Calculated properties

1. reaction of CuCl with HBr to form CuBr and HCl in the gas phase: CCSD(T)//ωB97X-D3(BJ) (remark: the same calculation in ωB97M-V missed its lab check on transition metals' reaction enthalpies) heat of reaction ΔH at 298 K -23.3 kJ mol⁻¹
2. gas-phase oxidative addition of PH<sub>3</sub> to Rh(CH<sub>2</sub>CHCH<sub>2</sub>)(CO)<sub>2</sub> to form RhH(CH<sub>2</sub>CHCH<sub>2</sub>)(PH<sub>2</sub>)(CO)<sub>2</sub>: r2SCAN-D4//ωB97X-D3(BJ) (remark: the same calculation in ωB97M-V missed its lab check on transition metals' reaction enthalpies; a species has a lower, rearranged form) heat of reaction ΔH at 298 K 10.6 kJ mol⁻¹